Calculated properties

RaGdFe2O5 (P4/mmm) by r2SCAN+U => shortest Fe–O bond length 2.01 Å, shortest Gd–O bond length 2.45 Å, shortest Ra–O bond length 2.81 Å
Bi3MoO7 (C2) by r2SCAN+U => mh* (∥ b) 2.8 m0, hole effective mass at 12° from [10−1] 4.6 m0, hole effective mass at 11° from [101] 6.7 m0
Ru2RhAl3 (Cmmm) by DFT (r2SCAN) => average Ru Bader charge -2.15 e, average Rh Bader charge -1.92 e, average Al Bader charge 2.08 e
La2NSeF (C2/m) by r2SCAN shifted to the HSE06 gap => threshold energy for direct absorption of 1 per micrometer 3.31 eV, calculated absorption onset energy minus bandgap 0.29 eV, threshold energy for direct absorption of 10 per micrometer 3.73 eV, 589 nm absorption coefficient due to k-conserving transitions 0.00 per μm, maximum theoretical PV efficiency for a 0.5-micrometer-thick absorber (direct absorption only) 1.9 %